First-principles data

r2SCAN0 run on Ca2Hf3O8 in C2/m finished: magnetic moment per atom = 0.00 μ_B/atom
r2SCAN+rVV10 run on Sc4P3S in Cmmm finished: magnetic moment per atom = 0.00 μ_B/atom